Computed values

Y$_2$Pd$_5$SiGe in P4mm, no. 99 by LDA → volume per atom 16.5 Å³ per atom
ordered Rb$_{0.5}$Na$_{0.5}$PbSb$_{0.5}$As$_{0.5}$ in Cm, no. 8 by r2SCAN0 → calculated band-gap energy 1.14 eV
(001)-oriented Sn$_2$HgBi$_2$ surface in P$\bar{1}$, no. 2, 17.2 Å film by HSE → calculated band-gap energy 0.00 eV
RuRhPtAl$_3$ in Amm2, no. 38 by r²SCAN → E$_{form}$ -1.05 eV/atom
BaZn2InSn in P4/nmm, (100) surface, 7.0 Å film by vdW-DF-C09 → calculated band-gap energy 0.00 eV
YScIn$_2$N$_4$ in P4mm, no. 99 by DD-RSH-CAM → calculated largest energy gap near the Fermi level 1.798 eV, calculated occupied-unoccupied gap 1.798 eV
HfMoCr$_4$ in F$\bar{4}$3m, no. 216, neutral hafnium vacancy, 24-atom cell, from the pure elements by vdW-DF (remark: doubtful: it includes the strain energy of another functional's geometry) → ΔE$_f$ 3.10 eV
(110)-oriented V$_2$NbTa$_2$C$_5$ surface in I4/mmm, no. 139, 6.5 Å film by HSE → average DOS within approximately ±0.2 eV of the Fermi level 0.333 states/eV per atom
(110)-oriented VPt$_4$ surface in I4/m, no. 87, 13.0 Å film by AM05 → work function Φ 4.75 eV
SrZn$_2$ in P6/mmm, no. 191, gallium incorporated on the zinc sublattice, 1 in 24 by r²SCAN → lattice parameter a 4.486 Å, lattice parameter c 4.316 Å, mean dopant–neighbour distance over the 3 closest atoms 2.568 Å, ΔV/V (per-atom volumes) 0.048 %
Sc$_3$AuIn$_2$ in P4/mmm, no. 123, tin incorporated on the indium sublattice, 1 in 8 by GGA-PBEsol → average DOS within approximately ±0.4 eV of the Fermi level 0.866 states/eV per atom
Hf$_3$Cd$_2$HgGa$_6$ in C2/m, no. 12 by r²SCAN → volume per atom 18.0 Å³ per atom
InFeF$_3$ in Pm$\bar{3}$m, no. 221, rhodium incorporated on the iron sublattice, 1 in 7 by GGA-PBEsol (remark: doubtful) → ΔE$_{sub}$ 1.75 eV
Pt$_{12}$CoNi$_2$ in I4/m, no. 87 by GGA-PBEsol → magnetic moment per atom 0.38 μ_B/atom
GdNi7O12 in Im-3, Ge substituting for Ni (6-fold site), 1 in 14 by HISS (remark: doubtful: the cell isn't fully relaxed) → average DOS within approximately ±0.4 eV of the Fermi level 0.075 states/eV per atom, spin polarisation in the vicinity of the Fermi level 100 %, total magnetization of the cell 28 μ_B, max. atomic spin moment m$_s$ 6.971 μ_B
Y$_4$AsPSe$_2$ in P2/m, no. 10, antimony incorporated on the phosphorus sublattice, 1 in 4 by HSE → average DOS within approximately ±0.4 eV of the Fermi level 0.273 states/eV per atom
GeBrAt in P3m1, no. 156, neutral germanium vacancy, 27-atom cell, from the pure elements by LDA (remark: doubtful) → ΔE$_f$ 1.67 eV
InGaSe2 in Pmm2, sheet, 2 layers by HSE06+D3 → EA 4.03 eV
Cd$_2$HgS$_2$Te in I$\bar{4}$m2, no. 119 by sX-LDA → calculated band-gap energy 0.63 eV
CaRhSiN in P4/nmm, no. 129, neutral silicon vacancy, 32-atom cell, from the pure elements by GGA-PBEsol → ΔE$_f$ 5.76 eV
(11$\bar{2}$0)-oriented ordered Zr$_{0.5}$Ti$_{1.5}$CS surface in P3m1, no. 156, 4.8 Å film by GGA-PBEsol → surface energy σ 2.43 J/m²
In$_6$P$_2$As$_3$Sb in C2, no. 5, germanium incorporated on the phosphorus sublattice (site 1 of 2), 1 in 6 by HSE (remark: doubtful: it includes the strain energy of another functional's geometry) → ΔE$_{sub}$ 1.48 eV
Ca2RhIn8 in P4/mmm, neutral Ca vacancy, 33-atom cell by r²SCAN → average outward displacement of the defect's nearest neighbors -0.098 Å, maximum change in position of a host atom 0.141 Å
Bi3InO6 in R-3 by HISS → calculated largest energy gap near the Fermi level 3.979 eV, calculated occupied-unoccupied gap 3.979 eV